AuV<sub>8</sub>Ta<sub>3</sub> (space group P3m1) / optB86b-vdW / density of electronic states g(E) within roughly 0.4 eV on either side of the Fermi level 1.046 states/eV per atom
ordered Sc<sub>2</sub>AgIn<sub>0.5</sub>Al<sub>0.5</sub> (space group R-3m), neutral silver antisite on the scandium site (AgSc) (next to 4 Ag, 3 Al, 1 In and 6 Sc), 32 atoms per supercell / HSE06 / density of electronic states g(E) within roughly 0.4 eV on either side of the Fermi level 0.498 states/eV per atom
WPt2 (space group Immm), Bi substituting for W, 1 in 9 / LDA / density of electronic states g(E) within roughly 0.4 eV on either side of the Fermi level 0.543 states/eV per atom
MgNi2Si2 (space group I4/mmm), In substituting for Si, 1 in 10 / PBEsol / density of electronic states g(E) within roughly 0.4 eV on either side of the Fermi level 0.485 states/eV per atom
TaHfC<sub>2</sub> (space group R-3m), hafnium-site titanium (TiHf), sublattice concentration 1/7 / PBEsol / density of electronic states g(E) within roughly 0.4 eV on either side of the Fermi level 0.273 states/eV per atom
RuOsZr<sub>8</sub> (space group P-1) / BEEF-vdW / density of electronic states g(E) within roughly 0.4 eV on either side of the Fermi level 1.111 states/eV per atom / Zr<sub>4</sub>Ru–Zr<sub>4</sub>Os mixing energy (I4/m endmembers as reference) -0.892 meV/atom
Nb<sub>4</sub>TaCN<sub>4</sub> (space group I4mm), neutral nitrogen vacancy defect (VN) (site 4 of 4), 50 atoms per supercell / PBEsol (remark: doubtful: the average over energy may be far from the value at the Fermi level itself, and can even change the other way) / density of electronic states g(E) within roughly 0.4 eV on either side of the Fermi level 0.395 states/eV per atom
AuPd<sub>2</sub>Ca<sub>3</sub> (space group Cmmm), neutral gold vacancy defect (VAu), 24 atoms per supercell / PBEsol / density of electronic states g(E) within roughly 0.4 eV on either side of the Fermi level 0.384 states/eV per atom